Zr3NiCu2Al3 in P-62m
functional: LDA
remark: doubtful: it includes the strain energy of another functional's geometry
E_f: -0.55 eV per atom

Cu1 La1 Mg1 Zn1 in F-43m, neutral copper-on-magnesium antisite defect, simulation box of 32 atoms
functional: rMS-RPBEl
electronic DOS in a window of about ±0.4 eV centered on the Fermi energy: 0.561 states/eV per atom